With r2SCAN with a full core hole, we obtain for an O atom (neighbours Zn at 1.90 Å (which has 3 O), Ga at 1.96 Å (5 O), In at 2.23 Å (5 O), In at 2.49 Å (5 O); 3.26 Å from the defect) at an O vacancy (charge +2; the missing O was bonded to 1 Ga and 2 Zn; nearest metals Zn at 2.1 Å, Zn at 3.1 Å, Zn at 3.3 Å, Zn at 3.4 Å and In at 3.4 Å) in a-InGaZnO4 (low density, 5.24 g/cc) (1 eV smearing, energy calibration from the experimental ZnO peak position) (remark: such values missed their lab check; a learned potential made the glass; includes a lasting rearrangement of the glass) an O K-edge absorption onset at a cross section of 0.25 Mb of 531.47 eV, a normalized first moment of the O K-edge XAS spectrum over 528–548 eV of 538.55 eV, a position of the 1st of 2 absorption peaks at the O K edge of 534.1 eV and a position of the 2nd of 2 oxygen K-edge absorption peaks of 538.9 eV.